Calculated properties

With DFT-LDA, we obtain for TaV2 (I4/mmm) (on the lattice of ZrV2) a density of states within about 0.2 eV of the Fermi level of 1.515 states/eV per atom and a mean Fermi velocity of 3.364 10⁵ m/s.